O-vacancy defect near the interface of an amorphous La2O3 film on amorphous SiO2, 0.3 Å into the amorphous SiO2 from interface 1, at a site bonded to 2 La + 1 Si by HISS (remark: one site in one model; a metastable level in HSE06; the same calculation in HSE06 missed its lab check) → transition level above valence band of amorphous La2O3 (+1/0) 2.69 eV
O-vacancy defect near the interface of an amorphous La2O3 film on amorphous HfO2, 4.9 Å into the amorphous La2O3 from interface 1, at a site bonded to 4 La by HISS (remark: one site in one model; the defect moves or rebonds away from this site; not converged with the cell's size; a lower structure may be missing; the same calculation in HSE06 missed its lab check) → transition level above valence band of amorphous La2O3 (+2/+1) 4.17 eV